Simulation summary

Calculations on Zr2SrBaO6 (space group Fm-3m, no. 225) with DFT (PBEsol) (remark: doubtful) yield a hole effective mass (harmonic mean over directions) of 1.214 m_0. With DFT (r2SCAN), we obtain for AgMo (space group Pm-3m, no. 221) (remark: doubtful: it includes the strain energy of another functional's geometry) a total-energy difference E − E_Cmmm of 504.1 meV per atom. With DFT (PBE), we obtain for HfNF (space group P-1, no. 2) an average volume per atom of 13.8 Å³ per atom. Calculations on Zn3Nb (space group Pm-3m, no. 221) (lattice fixed to that of VZn3) with SevenNet-0 (machine-learned potential) yield a bulk modulus K of 191 GPa. Calculations on AlB2N3 (space group Cmc21) (at 16 GPa) with PET-MAD-S 1.6 (machine-learned potential) yield an average volume per atom of 6.9 Å³ per atom. With LAK, we obtain for tetragonal germanium(IV) oxide a hole effective mass (harmonic mean over directions) of 1.339 m_0. Calculations on β-dimagnesium silicate (uniaxially strained by +1% along [001]) with HSE06@PBE yield a calculated minimum direct band gap of 6.600 eV. Experimentally, unstrained Mg2SiO4 (forsterite, Pnma) has a band gap of 8.7 eV (300 K, normal-incidence specular reflectance). Calculations on NaAuTe (space group P63/mmc) with MACE-MPA-0 (machine-learned potential) yield a lowest Γ-point phonon frequency excluding acoustic modes (imaginary reported as negative) of 14.37 cm^-1. Calculations on Zn2MnLi3Ge2 (space group P-3m1, no. 164) with DFT (PBE) yield a cell parameter a of 4.297 Å and a lattice parameter c of 16.13 Å. With DFT-LDA, we obtain for spinel trihafnium tetranitride an electron effective mass of 0.25 m_0. With DFT (PBEsol), we obtain for In2CdGeO6 (space group R3, no. 146) a formation energy from the elements of -1.58 eV per atom. Calculations on Hf2CN (space group P4/mmm, no. 123) with DFT-LDA yield a density of electronic states g(E) within roughly 0.2 eV on either side of the Fermi level of 0.217 states/eV per atom and a mean carrier speed at the Fermi energy of 9.078 10⁵ m/s. Calculations on B3PSb2 (space group P3m1) (+1% biaxial strain in the (0001) plane) with DFT (r2SCAN) yield a calculated electronic band gap of 0.69 eV. With DFT-LDA, we obtain for PtMoSi (space group F-43m, no. 216) a density of electronic states g(E) within roughly 0.2 eV on either side of the Fermi level of 1.316 states/eV per atom and a mean carrier speed at the Fermi energy of 2.389 10⁵ m/s. With DFT (PBE), we obtain for Al2BiLaO6 (space group R32, no. 155) a calculated density of 7.411 g/cm3, an average nearest-neighbor distance of 2.030 Å, a cell parameter a of 5.419 Å, a lattice parameter c of 13.16 Å and an average distance from the Bi site to its 3 nearest neighbors of 2.413 Å. Calculations on PbZrBa2O6 (space group P4/mmm, no. 123) (uniaxially strained by +2% along [001]) with DFT (PBEsol) (remark: doubtful) yield a hole effective mass (harmonic mean over directions) of 0.852 m_0.